First-principles data

r2SCAN gives C at the asymmetric 35.4° grain boundary (1 -4 1)/(-11 -4 5) (Σ27) in fcc Cu (lowest arrangement found, 9.83 solute atoms per nm²) (remark: the solute changed the boundary's structure; a lower structure may exist) a closest C-Cu approach of 1.96 Å, an average Bader partial charge on solute carbon atoms of -0.36 e and a mean Voronoi cell volume of solute C of 7.4 Å3.